DFT results

According to r²SCAN+rVV10, Br3InSn (space group R-3, #148) has an ab-plane effective electron mass of 1.1 m₀ and a c-axis electron effective mass of 0.66 m₀. At the r²SCAN+U level, ε-FeO(OH) (space group Pmn21) shows an electron effective mass of 3.90 m₀.